Simulation summary

| crystal | case | functional | remark | reaction energy including product desorption, relative to the separated reactants [eV] |
|---|---|---|---|---|
| amorphous HfO2 with 6.7 OH per nm² | reaction O-H* + ZrCp(NMe2)3 → O-Zr(C5H5)(NMe2)2* + HNMe2 (ZrCp(NMe2)3 = (cyclopentadienyl)tris(dimethylamido)zirconium) at a full inhibitor layer of (dimethylamino)trimethylsilane (bound by SiMe3(NMe2) + H* → SiC3H9* + C2H7N; 2.5 per nm²), 1.19 nm² cell | optB88-vdW//r2SCAN+rVV10 | not checked against measurements; a surface atom is drawn up, over an unknown barrier; one patch of a glass that a learned potential made; other bonds change too | -0.13 |